* monoclinic HfO2 (-111) surface after fluorination (18.3 × 10¹⁴ F atoms/cm²), surface Hf atom (bonded to 7 O and F; 5.5 Å below the adsorbate-free surface's top heavy atom) beside intact adsorbed AlMe3, adsorption density 0.76 nm⁻²: r2SCAN+rVV10 (remark: the surface is metastable, as it has a lower form; partly dissociated, with a bond stretched by over 18%; at best metastable, as a reacted form is lower; a bond of the surface opens) length of the shortest hafnium–oxygen bond 2.05 Å, longest Hf-O bond distance 2.21 Å, interatomic distance between bonded Hf and F atoms 2.51 Å